Simulation summary

r2SCANh run on RuSi2 in Cmce finished: formation energy from the elements = -0.65 eV/atom; vs experimental value: RuSi2 (phase not stated): formation enthalpy -16 kcal/mol (298 K)